Compound; Case; Theory; Remark; Result
a-InGaZnO (In:Ga:Zn = 5:1:6); O atom (neighbours Zn at 1.90 Å (which has 4 O), Zn at 1.96 Å (4 O), Zn at 1.98 Å (5 O), Zn at 2.03 Å (4 O)), non-defective cell, melt-quench realization 2, spectrum broadened by 1 eV, photon energies calibrated using the experimental ZnO peak; LAK with a full core hole on r2SCAN geometries; "not checked against measurements; a learned potential made the glass"; "O K-edge σ_abs at peak 1 of 2 1.11 Mb; oxygen K-edge photoabsorption cross section at peak 2 of 2 0.55 Mb"
2-atom nickel nucleus on the clean AlN(10-10) surface; most stable configuration found, no reaction with the surface; r2SCAN+rVV10; this method missed its lab check; "E_b/n relative to isolated adatoms (positive = attractive) 0.61 eV; detachment energy of one atom to an isolated adatom 1.22 eV; per-atom energy with the bulk metal as zero 1.40 eV; E_b/n relative to isolated gas-phase atoms (positive = bound) 3.45 eV"
dimerized Si(100)-(2×1) surface saturated with one Cl atom per dimer atom; reaction SnCl4 → SnCl3* + Cl* (opening one of the surface's Si-Si bonds), 1.18 nm² supercell; HSE06-D3(BJ)//r2SCAN+rVV10; "r2SCAN+rVV10 missed its lab check on barriers; a lower path may exist; its electronic state is in doubt"; "surface reaction barrier starting from the adsorbed state 2.44 eV; apparent activation energy relative to the separated reactants 2.03 eV"
α-Al2O3; N–vacancy pair moving on the O sublattice, path: the lowest for long-range travel, charge +1; HSE06; "a rival form or path lies close; not checked against measurements"; "minimum eigenvalue of ΔP_ij = P_ij(saddle) − ⟨P_ij(ground state)⟩, averaged over orientations, P being the elastic dipole tensor (positive for expansion) 1.1 eV; second-largest eigenvalue of the migration dipole tensor P_sad − ⟨P_gs⟩, ground state averaged over its orientations, positive sign for dilation 11.3 eV; maximum eigenvalue of the elastic dipole difference P_saddle − ⟨P_gs⟩, with ⟨ ⟩ the average over orientations (positive = expansive) 17.4 eV"
the gas-phase reaction ScCp2(tBu) → ScCp2 + tBu; -; a collision-limit estimate on PBE0-D3(BJ); not checked against measurements; "upper limit of log10 k∞ (k∞ in s⁻¹) at 200 °C 1.0; upper limit of log10 k∞ (k∞ in s⁻¹) at 300 °C 4.4; upper limit of log10 k∞ (k∞ in s⁻¹) at 400 °C 6.8"
gaseous RuF; name: ruthenium monofluoride; ωB97M-V without VV10//ωB97X-D3(BJ); -; dipole moment μ 4.83 D
clean m-HfO2(001); "O atom (in ClMoO2; bonded to Mo) of reacted MoO2Cl2 (split into ClMoO2 (on Hf and O) and Cl (on Hf)), adsorption density 0.95 nm⁻²"; r2SCAN+rVV10; "the surface is metastable, as it has a lower form; other products may be lower"; "bonded O–Mo distance 1.67 Å; height relative to the topmost heavy atom of the surface before adsorption 2.8 Å"
Se_W defect in a free-standing 2H-WSe2 monolayer; -; rev-vdW-DF2; -; thermodynamically stable charge state with the Fermi level at mid-gap 0.00 e
InGaZnO4 (amorphous, quench rate = 270 K/ps); "Ga atom (bonded to 5 O; 3.98 Å from the defect) at an O vacancy holding two H (charge +2; as one H on metal and a hydroxyl; the missing O was bonded to 3 Zn; nearest metals Zn at 1.8 Å, Zn at 2.2 Å, Zn at 2.5 Å, Zn at 3.2 Å and In at 3.7 Å)"; r2SCAN; "not checked against measurements; a learned potential made the glass; without the cell's charged background, about 0.2 eV higher per unit of positive charge; with the core hole its sign may differ"; "Ga 1s XPS binding energy shift (initial-state approximation) referenced to the mean of all Ga sites in the defect-free film -0.44 eV; defect-induced initial-state shift in the Ga 1s binding energy of the same atom -0.03 eV"
bare (110) face of tungsten; "reaction Hf(NEtMe)4 → Hf(NEtMe)3* + NEtMe* (Hf(NEtMe)4 = tetrakis(ethylmethylamido)hafnium) at a full inhibitor layer of butanethiol (bound by BuSH → C4H9* + S* + ½ H2; 2.7 per nm²), supercell area 1.48 nm², p_gas = 10 Pa"; transition-state theory on rev-vdW-DF2//r2SCAN+rVV10; "not checked against measurements; its electronic state is in doubt; the inhibitors move aside, over an unknown barrier; the product can fall back, so it assumes a further step that takes 1 s; with estimated vibrations"; "log10 of net reaction events per site per second at 150 °C, disregarding competing reactions -30.4; log10 of net reaction events per site per second at 250 °C, disregarding competing reactions -28.5; log10 of net reaction events per site per second at 350 °C, disregarding competing reactions -27.2"
Cl-covered Ag(111) at a coverage of 4.6 Cl atoms/nm², starting from the clean surface; 0.86 nm² surface cell; r2SCAN+rVV10; -; "mean QTAIM (Bader) atomic charge in the starting surface, surface Ag subsequently bonded to 1 added Cl -0.02 e; mean net atomic charge (Bader) after modification, surface Ag with 1 added Cl neighbours 0.15 e; mean d(Ag–Ag) of intact back bonds, pre-modification, surface Ag receiving 1 added Cl 2.881 Å; average length of the unbroken Ag–Ag back bonds after surface modification, for surface Ag atoms with 1 added Cl attached 2.876 Å"
amorphous indium-gallium oxide (1:2 In:Ga); "O atom (bonded to 2 In and 1 Ga; 3.66 Å from the defect) at an O vacancy (charge +2; the missing O was bonded to 2 In and 2 Ga; nearest metals In at 2.1 Å, Ga at 2.4 Å, Ga at 2.5 Å, In at 2.5 Å and Ga at 3.6 Å)"; r2SCAN; "such values missed their lab check; a learned potential made the glass"; "electric quadrupole coupling constant C_Q of the O-17 nucleus 3.64 MHz; electric-field-gradient (EFG) asymmetry η 0.71"